Simulation summary

Task: estimate the PBEsol result for NaPF6 (P6322, #182).
Answer: theoretical density 2.13 g/cm3
In the lab, NaPF6 (Fm-3m) shows a density of 2.369 g/cm³ (298 K).

Q: What does r²SCAN+rVV10 give for GaPBr (P-3m1, #164)?
A: The theoretical density is 4.03 g/cm3, the formation energy with respect to competing phases is 27 meV per atom and the crystal binding energy relative to isolated atoms is 3.29 eV atom⁻¹.